Calculated properties

clean Si-Co-Si trilayer-terminated CoSi2(111) with adsorbed SiCl2, intact molecule, surface coverage 0.91 nm^-2 by vdW-DF2 => closest bonding distance of adsorbate Si to surface Co 2.26 Å